Computed values

compound & space group & case & functional & remark & result \\
\hline
gas-phase ion-pair formation e⁻ + CoH(cod) → CoH⁻ + cod⁺ + e⁻ & - & cod: 1,5-cyclooctadiene & ωB97M-V//ωB97X-D3(BJ) & not checked against measurements; a ground state's spin is unsure & thermochemical onset at 0 K 9.52 eV \\
Ru(0001)-(2×2)-O (hcp hollow, 1/4 ML) & - & band of the bend of CH bonded to two C and Ru (mixed with the skeletal bend at CH bonded to two C and Ru; the 7th highest in wavenumber of 7 such; 10 modes per cell) at the reacting site after the step RuCp2 → Ru(C5H5)* + C5H5*, lateral cell size 1.0 nm² & r2SCAN+rVV10 & such values missed their lab check in r2SCAN+rVV10; the product may have lower forms & harmonic vibrational frequency of the band's lowest mode 747 cm-1; upper end of the band's harmonic frequency range 836 cm-1 \\
N_O point defect close to the interface of amorphous HfO2 on amorphous In3GaZn2O8 & - & d = 0.5 Å from interface 1 into a-HfO2, first shell 2 Hf / 1 In / 1 Zn & TASK & one site in one model; a metastable level in HSE06; includes a wider rearrangement of the stack; not converged with the cell's size; the same calculation in HSE06 missed its lab check & thermodynamic charge-state transition energy (+4/+3) measured from the valence band top of amorphous In3GaZn2O8 0.55 eV; thermodynamic charge-state transition energy (+4/+2) measured from the valence band top of amorphous In3GaZn2O8 0.07 eV; thermodynamic charge-state transition energy (+2/+1) measured from the valence band top of amorphous In3GaZn2O8 0.70 eV \\
Sn at the coincidence interface of Ir(111) with N-terminated TiN(111) & - & one solute atom per 1.02 nm², matched at 16:13 surface cells, rotated by 13.9°, TiN strained by 0.8% and 0.8% & DFT-r2SCAN & not checked against measurements; an idealized interface, with no sites tried inside the TiN & surface segregation energy E_seg^surf relative to substitution in bulk Ir, solute on the TiN fracture surface (negative if bound) -2.11 eV \\
a-InGaO (In:Ga = 2:1) & - & In atom (bonded to 6 O; 3.38 Å from the defect) at an O vacancy holding one H (charge +1; as H on metal; the missing O was bonded to 2 In and 1 Ga; nearest metals Ga at 1.9 Å, In at 2.1 Å, In at 2.2 Å, In at 3.4 Å and In at 3.6 Å) & DFT-r2SCAN & such values missed their lab check, which had only other elements; a learned potential made the glass; the sign means little, as η is near 1 & indium-115 quadrupolar coupling C_Q 306 MHz; asymmetry parameter η of the electric field gradient tensor 0.95 \\
In-Ga-Zn oxide (amorphous, 2:1:2 metal atomic ratio) & - & In atom (bonded to 5 O; to 4 O without the defect; 3.63 Å from the defect) at an O vacancy (charge +2; the missing O was bonded to 2 In and 1 Zn; nearest metals In at 2.2 Å, In at 2.3 Å, Zn at 2.5 Å, Zn at 2.9 Å and Ga at 3.5 Å) & HSE06 on r2SCAN geometries & such values missed their lab check, which had only other elements; a learned potential made the glass & indium-115 quadrupolar coupling C_Q 254 MHz \\
quartz (SiO2) & P3221, #154 & C_O–Na_i pair, charge 0, spin 1/2, about C1 symmetry, nucleus: Si with 3 O at 1.61 to 1.62 Å and 1 C at 1.82 Å, 1.82 Å from the atom with the most spin & DD-PBE0 on HSE06 geometries & the isotropic part lacks core polarization & ²⁹Si isotropic hyperfine coupling constant 48.8 MHz; anisotropic HF interaction constant b for ²⁹Si (defined by A∥ = a + 2b) -1.29 MHz \\
polar orthorhombic (Pca21) Hf0.5Zr0.5O2 with Gd on 6.25% of the cation sites, Ge on 3.12% of the cation sites and compensating vacancies on 1.56% of the O sites & - & stress-free, one quasi-random Zr15Hf14Gd2GeO63 cell, single domain, axis 1 the long one and 3 along the polarization as counted from fluorite & r2SCAN+rVV10 & not checked against measurements & piezoelectric coefficient e31 -1.21 C/m2; piezoelectric coefficient e32 -1.39 C/m2; piezoelectric coefficient e15 0.00 C/m2; piezoelectric coefficient e24 0.74 C/m2 \\